[LDA] WAs₂ [I4/mmm, no. 139]: density of states N(E) averaged over approximately E_F ± 0.2 eV = 0.638 states/eV per atom, average electron speed at the Fermi level = 5.781 10⁵ m/s